Calculated properties

- Si(110), with one H on each top Si atom, etch step (*Si)(*SiH)2SiH + HF(g) + NH3(g) → (*Si)(*SiH)2SiF + H2(g) + NH3(g) (HF replacing H, with NH3 as the proton's relay), 1.25 nm² cell: r2SCAN+rVV10 (remark: so low a frequency is only rough) lower limit of the transition-state imaginary vibrational frequency 75 1/cm
- α-cristobalite SiO₂(101) with 4.9 single Si-OH groups per nm², reaction O-HfCl3* + N2H4 → O-HfCl2(NHNH2)* + HCl (co-reactant's ligand exchange; following O-H* + HfCl4 → O-HfCl3* + HCl; the grafted Hf is bonded to one O and one OH of the surface), 1.63 nm² supercell: r2SCAN+rVV10 (remark: the saddle may be that of another motion) lower limit of the transition-state imaginary frequency 24 1/cm